First-principles data

PBEsol on HSE06 geometries run on Si (silicon), vanadium interstitial, charge +1, spin 2, about D2d symmetry, nucleus: Si with 4 Si at 2.33 to 2.41 Å and 1 V at 2.48 Å, 2.48 Å from the atom with the most spin, mean of 4 alike (remark: the ground state is unsure; not a gapped ground state in this method) finished: net unpaired spin inside the atomic Voronoi polyhedron = 0.106 electrons